First-principles data

Bi2Fe(101) (space group I4/mcm), film thickness 10.9 Å by r2SCAN -> magnetic moment per atom 0.89 μ_B/atom
PbSe (space group P63/mmc), (11-20) surface, 8.4 Å film by r2SCAN -> E_vac − E_CBM 3.61 eV [experiment: PbSe (Fm-3m): electron affinity = 4.2 eV]
ZrBe2 (space group P6/mmm) by HISS -> calculated band-gap energy 0.00 eV
La2Sb(101) (space group P4/nmm), film thickness 12.3 Å by MACE-MPA-0 (machine-learned potential) -> γ_surf 0.78 J/m^2
In2Al2NP3 (space group Pmm2), Ge substituting for P (site 1 of 2), 1 in 12 by PBEsol -> substitution energy E_sub 1.79 eV
SnHf8(100) (space group I4/mmm), film thickness 14.2 Å by r2SCAN -> WF 3.52 eV
HgMnRb2Cl6 (space group Fm-3m) by r2SCAN (remark: not the ground state) -> maximum spin magnetic moment on a single atom 4.504 μ_B
Pd2AuZn, (110) film, about 9 Å thick, with Cu for the outermost Au by r2SCAN -> calculated band-gap energy 0.00 eV